Calculated properties

Task: estimate the r2SCAN result for NbGa2Al in I-4m2.
Answer: resistivity at 300 K 21.0 μΩ cm

Task: estimate the HSE06 + SOC result for holes in LiBa2GaS4 in P2_1/m.
Answer: Seebeck coefficient at 600 K (doping 1e+18 per cm³) 625 μV/K, Seebeck coefficient at 600 K (doping 1e+19 per cm³) 427 μV/K, Seebeck coefficient at 600 K (doping 1e+20 per cm³) 234 μV/K and Seebeck coefficient at 600 K (doping 1e+21 per cm³) 73 μV/K